## InGaZnO4 glass, reaction Ga-O + CH3OH → Ga-OCH3 + H-O of one molecule with one Ga-O bond, at one 1.86 Å bond picked as typical, with the attacked Ga bonded to 5 O, and the leaving O to 2 Ga, 1 In and 1 Zn at angles of 91°, 100° and 158° to the bond, with the molecule beside it, before it reacts
r²SCAN+rVV10 results
remark: a learned potential made the glass; other bonds change too
q_Bader(attacked Ga): 1.97 e
Bader charge on the leaving O atom: -1.27 e
net Bader charge on the reacting molecule's O: -1.24 e
Bader charge q(H) of the transferred atom: 0.65 e